[HSE06] Si, interstitial Fe atom adjacent to substitutional B, charge 0, spin 3/2, about C3v symmetry, nucleus: Si with 4 Si at 2.35 to 2.36 Å, 4.54 Å from the atom with the most spin, mean of 3 alike (remark: the isotropic part lacks core polarization): principal ²⁹Si hyperfine value (smallest in size) = -2.14 MHz, principal ²⁹Si hyperfine value (middle in size) = -2.25 MHz, principal ²⁹Si hyperfine value (largest in size) = -3.09 MHz